Computed values

We ran PBE on Sc2AsPO8 (I-4m2) and found that its hole mass (harmonic mean over directions) is 3.335 m_e.

When WMoO6 (Amm2) (+2% biaxial strain in (001), no Poisson relaxation) is calculated with r2SCAN, the lowest optical phonon at the zone centre (negative if imaginary) is -146.7 cm⁻¹.

We ran PBE on CaCuF4 (I4/mcm) (remark: doubtful) and found that its hole mass (harmonic mean over directions) is 8.942 m_e.

When CaGe (Cmcm) is calculated with LDA, the density of states within about 0.2 eV of the Fermi level is 0.440 states/eV per atom and the mean Fermi velocity is 4.053 10⁵ m/s.

When NbTiCN (P3m1) is calculated with MACE-MPA-0 (machine-learned potential) (remark: without LO-TO splitting), the top optical phonon is 511 cm⁻¹.

When Fe3Co2Mn (P-3m1) ((0001) biaxial strain, ε = +1%) is calculated with PET-OMat-S (machine-learned potential), the volume is 11 Å³ per atom.

When Al2AsP (P-4m2) is calculated with HSE06, the theoretical smallest direct gap is 2.247 eV.

When HfZr2TiSi4 (Pmm2) is calculated with PET-MAD-S 1.6 (machine-learned potential), the lowest optical phonon at the zone centre (negative if imaginary) is -30.48 cm⁻¹.